Q: What does DD-r²SCAN give for Sc on Hf's site next to interstitial H in HfZrO4 [Pc] (an ordered alloy, in its lowest form at each charge) (remark: the supercell may bias an open shell's anisotropy; not checked against measurements)?
A: The lowest eigenvalue of the elastic dipole tensor in charge state +1, with the Fermi level at the VBM (positive for lattice expansion) is -3.3 eV, the second-largest principal value of the elastic dipole tensor P_ij at q = +1 with the Fermi level at the valence band edge (positive sign for expansion) is 5.0 eV and the largest principal elastic dipole component, q = +1, Fermi level referenced to and set at the VBM (positive sign for lattice dilation) is 7.3 eV.

Q: What does DD-r²SCAN give for a barium dopant on a hafnium site next to a nitrogen dopant on an oxygen site in monoclinic HfO2 [P21/c] (in its lowest form at each charge) (remark: not checked against measurements)?
A: The lowest eigenvalue of the elastic dipole tensor in charge state -1, with the Fermi level at the VBM (positive for lattice expansion) is 21.5 eV, the second-largest principal value of the elastic dipole tensor P_ij at q = -1 with the Fermi level at the valence band edge (positive sign for expansion) is 24.4 eV and the largest principal elastic dipole component, q = -1, Fermi level referenced to and set at the VBM (positive sign for lattice dilation) is 36.4 eV.

Task: estimate the HSE06 result for a germanium dopant on an aluminum site next to a silicon dopant on an aluminum site in alpha-Al2O3 (in its lowest form at each charge) (remark: not checked against measurements).
Answer: algebraically smallest eigenvalue of P_ij, the elastic dipole tensor, in the 0 charge state (positive if the crystal expands) 10.1 eV, intermediate eigenvalue of the elastic dipole tensor in charge state 0 (positive for lattice expansion) 15.6 eV and largest principal value of the elastic dipole tensor in charge state 0 (positive for lattice expansion) 15.6 eV